Q: What does r²SCAN give for tetragonal Ca1 Mg1 Si1 in P4/nmm, #129?
A: The formation enthalpy is -0.5 eV atom⁻¹.